First-principles data

crystal; symmetry; case; theory; remark; result
OSeTi2; P-62m; -; LAK; -; density of states within about 0.4 eV of the Fermi level 0.210 states/eV per atom
Al2Se5; I4/m; -; AM05; without LO-TO splitting; highest zone-center phonon 401 cm⁻¹
CdHg4SSeTe3; Cm; -; SevenNet-0 (machine-learned potential); -; formation energy -0.25 eV per atom
TaNbRh4Al6; I4/mmm; -; r2SCAN+rVV10+SOC; -; volume 14.2 Å³ per atom
Al3Bi4GaO12; P-1; -; HSE06; -; formation energy -1.90 eV per atom
KLiMgSe2; I-4m2; -; PBEsol; -; electron effective mass 0.23 electron masses
vacancy-ordered double perovskite Cl6PdRb2; -; -; HSE06@PBE; -; calculated smallest direct gap 2.466 eV
Fe2NiW; P4/mmm; at 7.5 GPa; r²SCAN; -; "lattice constant a 3.573 Å; lattice constant c 3.605 Å; density 12.78 g/cm³; mean distance to the nearest neighbour 2.526 Å; shortest distance from W to its first shell of neighbours 2.526 Å; longest distance from W to its first shell of neighbours 2.538 Å"
AlAs2Ga4Sb3; Cm; -; LDA; -; volume 25.5 Å³ per atom
AuKO2; C2/m; -; mBJ; -; electron effective mass 1.30 electron masses
CdCl4Hg3Tl4; I-42m; -; HSE12; -; "density of states within about 0.4 eV of the Fermi level 0.072 states/eV per atom; energy of mixing from HgTlCl and CdTlCl in the P4/nmm structure -0.244 meV/atom"
Sn2Pb3Si3; Amm2; -; HSE06; -; volume 30.8 Å³ per atom
wolframite-type ScNbO4; P2/c; -; LDA; -; volume 11.1 Å³ per atom
Au3Mo; P63/mmc; lattice parameters set to MoIr3 values; PBEsol; -; phonon-limited resistivity at 300 K 38.7 μΩ cm
AuInSc2; P4/mmm; at 1 GPa; LDA; -; density of states within about 0.2 eV of the Fermi level 0.768 states/eV per atom
Al2NbPt; P4/mmm; +1.5% strain along the [001] axis, no transverse cell relaxation; HSE06; -; "density of states within about 0.2 eV of the Fermi level 0.346 states/eV per atom; mean Fermi velocity 5.368 10⁵ m/s"
AsBaN4P; Cc; -; r²SCAN; without LO-TO splitting; highest zone-center phonon 1013 cm⁻¹
AuCuSi2Sr; I-4m2; -; PET-OMAD-S (machine-learned potential); without LO-TO splitting; highest zone-center phonon 371 cm⁻¹
SSe2Y2; P-1; -; PET-OMat-S (machine-learned potential); -; bulk modulus 43 GPa
Al2Ga3P6Tl; P3m1; -; rev-vdW-DF2; -; calculated band gap 0.51 eV
Br6Cs2Ti; Fm-3m; lattice parameters set to Cs2ZrBr6 values; MS-PBEl; -; calculated smallest direct gap 2.100 eV
Al2GaN2P; P21; -; HSE06+BSE; -; refractive index at 589 nm with excitons 2.719
FePt4Ru3; I4/mmm; -; r²SCAN; "not the ground state; doubtful"; "shear modulus (Hill average) 137.3 GPa; Young's modulus (Hill average) 350.7 GPa; highest zone-centre vibration of the computed cell 231.5 cm⁻¹; Poisson's ratio (Hill average) 0.278; longitudinal speed of sound in a polycrystal 5.202 km/s; transverse speed of sound in a polycrystal 2.887 km/s"
MnNi4Pt; Cmmm; uniaxially strained by +1.5% along [100]; HSE06; -; "density of states within about 0.2 eV of the Fermi level 0.293 states/eV per atom; spin polarisation near the Fermi level -27.89 %; largest spin moment on one atom 4.177 μB; energy relative to the unstrained cell 1.177 meV/atom; uniaxial stress, positive in tension 1.892 GPa"